r2SCAN-L run on Ag2Au2Sn (Cm) (remark: doubtful: it includes the strain energy of another functional's geometry) finished: E_form = -0.02 eV/atom
DFT-HSE06 run on Rb3AuCl2 (I4/mmm) finished: E_form = -1.42 eV/atom
r2SCAN+D3(BJ)-ATM run on Hg2SnSiAs4 (I-4) finished: E_form = -0.04 eV/atom
MACE-MPA-0 (machine-learned potential) run on LaCoZnGa2 (I-4m2) finished: E_form = -0.40 eV/atom